## hexagonal WC(101̄1)/hexagonal PtSb(101̄0) interface
r2SCAN+rVV10 results
separation work: 2.15 J/m^2
minimum atom–atom distance between film and substrate: 2.26 Å
work function difference (WC minus PtSb): -0.409 eV

## Fm-3m Au(100) on I-4 ZnGa2Se4(001)
r2SCAN+rVV10 results
remark: this method failed a lab check: work of separation
separation work: 1.21 J/m^2

## PbGeO₃/NaSbO₃, (001) orientation, at the in-plane lattice constant of LaAl₀.₅Ga₀.₅O₃
a dielectric-dependent hybrid+SOC results
band offset VBM(PbGeO₃) − VBM(NaSbO₃): 1.81 eV
computed energy gap of PbGeO₃: 0.807 eV
computed energy gap of NaSbO₃: 3.76 eV

## Cmcm CaAg(010) on R-3 CaMgC2O6(10-14)
r2SCAN+rVV10 results
remark: this method failed a lab check: work of separation
separation work: 0.883 J/m^2